Calculated properties

[DFT-PBEsol] Ti3Cd2 (space group R-3m), at the lattice parameters of Ti3Al2: D(E) averaged from about 0.2 eV below to about 0.2 eV above EF = 1.096 states/eV per atom, spin polarization near the Fermi level = 2.89 %, largest local spin magnetic moment μ_spin = 0.729 μB
[DFT-r2SCAN] Y6WO12 (space group R-3), under biaxial strain of -1.5% in the (11-20) plane: relative change in the (11-20) interplanar spacing = 1.379 %
[DFT-r2SCAN] Lu2AuZn (space group Pm): D(E) averaged from about 0.2 eV below to about 0.2 eV above EF = 0.553 states/eV per atom, ⟨vF⟩ = 3.926 10⁵ m/s, polarization-averaged intraband plasma energy = 3.655 eV, direction-averaged ρλ = 18.16 10⁻¹⁶ Ω m²
[r2SCAN+D4] Cs4AuBr3 (space group Cmmm): hole conductivity effective mass (directional harmonic mean) = 2.279 m_e
[SevenNet-l3i5 (machine-learned potential)] MgAs2O6 (space group P-31m), under uniaxial strain of -0.8% in the [11-20] direction: E_strain = 0.531 meV per atom, applied uniaxial stress (σ > 0 for tension) = -2.033 GPa
[DFT-HSE06] ZnAlPS (space group R3m), (10-10) plane strained biaxially by +2%, remaining dimensions unchanged: calculated smallest direct gap = 2.892 eV
[DFT (LDA)] SrMgTe2 (space group R-3m) (remark: doubtful: it includes the strain energy of another functional's geometry): ΔEf = -1.26 eV/atom
[DFT-HSE06] Fr2RhF5 (space group P4/mmm): calculated band gap = 2.48 eV